formula  symmetry  system  functional  remark  result
Ni$_{2}$SiO$_{4}$ spinel  -  -  r2SCAN meta-GGA  doubtful  magnetic moment 0.6 μB/atom
ordered Ta$_{0.25}$Nb$_{0.75}$N  Pmm2  neutral Nb-site vacancy (VNb) (site 1 of 3), 32-atom cell  DFT (PBEsol)  -  mean outward shift of the defect site's first shell of neighbours 0.105 Å; largest shift of a host atom 0.136 Å
WTaGeSi3  P4mm  -  DFT (PBEsol)  -  volume 14 Å³/atom
ordered Cd$_{0.5}$Hg$_{0.25}$Zn$_{0.25}$S  P3m1  neutral Zn-site vacancy (VZn), 32-atom cell, from the pure elements  DFT (PBEsol)  -  formation energy 3.7 eV
(110) Li$_{2}$ClF surface  P4/mmm  7.1 Å film  HSE06+D3(BJ)  -  electron affinity 1.0 eV
(11-20) B$_{2}$NP surface  P3m1  8.6 Å film  HSE06@PBE  -  electron affinity 3.4 eV
GaS  -  neutral antisite S on the Ga sublattice (SGa) in a sheet, 36-atom cell  HSE06@PBE  -  calculated widest gap near the Fermi level 1.741 eV; calculated gap between filled and empty levels 0.713 eV; net spin moment of the cell 1 μB; largest spin moment on one atom 0.260 μB
cubic CsPbBr3  Pm-3m  -  DFT-LDA  -  formation energy -1.5 eV/atom